Computed values

hafnium zirconate (HfZrO4) [No. 4], Rh_Hf center, ordered alloy, elemental reference states for all atomic chemical potentials / HSE (remark: an unsure finite-size correction; a hybrid suits this metal reservoir poorly; not checked against measurements) / formation energy with Fermi level at valence band top (charge -5) 29.21 eV
organosilicate glass (SiCOH) with CH3/Si = 1/3 (Si30C10O55H30 model), reaction Si-O + HBr → Si-Br + H-O of one molecule with one Si-O bond, product of attack on Si bonded to 3 O and 1 C at one representative 1.63 Å bond, displacing O bonded to 2 Si at 144° to that bond / r2SCAN+rVV10 (remark: the glass is a bond-switching model; the attacked bond doesn't fully break) / distance from the attacked Si to the leaving O 1.83 Å / distance from the attacked Si to the molecule's Br 2.46 Å / distance from the molecule's Br to the transferred H 3.86 Å / distance from the leaving O to the transferred H 0.98 Å
disilicon dinitride oxide (Si2N2O) [No. 36], Co_Si center, net spin moment: 6 μB for charge +1, 5 μB for charge 0 / DD-r2SCAN (remark: such values missed their lab check) / emission width at 0 K (electron capture at charge +1) 0.53 eV
elemental silicon (Si), Au_Si-S_Si pair, net spin moment: 1 μB for charge 0, 0 μB for charge -1 / r²SCAN / mass-weighted displacement ΔQ between the charge states (0/-1) 2.08 amu^½ Å / largest displacement of an atom between the charge states (0/-1) 0.11 Å
In2Te3 bilayer of the α-In2Se3 type, fourfold side down over fourfold side up, going from AcBbA BcCaB to AcBbA CaAbC stacking by sliding, stacking notation starts at the bottom, capitals mark anions / optB86b-vdW (remark: not checked against measurements; a layer's own planes slip at some shifts, so it may keep its form only by symmetry; sensitive to the choice of valence shells) / interlayer binding energy 18.59 meV/Å² / peak interlayer shear stress 319 MPa
amorphous multicomponent oxide with In, Ga and Zn cations in a mole ratio of 2:1:3, O atom (bonded to 3 In and 1 Zn; 3.79 Å from the defect) at interstitial H (charge +1; as a hydroxyl; nearest metals Zn at 2.3 Å, Ga at 2.5 Å, Ga at 2.6 Å, In at 2.6 Å and In at 2.9 Å) / r²SCAN (remark: such values missed their lab check; a learned potential made the glass) / quadrupole coupling C_Q of ¹⁷O 2.20 MHz / field-gradient asymmetry η 0.06
INT2 structure on the aqueous-phase pathway for Ta–O scission of TaO(OH)2-OTaO(OH)2 (a molecular model of Ta2O5) by the HF2⁻ anion, 2 further explicit waters, etchant at 1 mol/L, a path on which the metal first binds the new group; at this point: with the bond whole and a new group other than water on the metal / B3LYP-D4/C-PCM / Ta-O distance (bond to the leaving group) 1.896 Å
antipolar Pbca phase of HfO2 with Al and P substituted on 3.12% and 3.12% of the cation sites, respectively, unstressed, disorder represented by a single Hf30AlPO64 quasirandom cell / r2SCAN+rVV10 / effective coordination number of O 3.2 / mean bond length of O 2.084 Å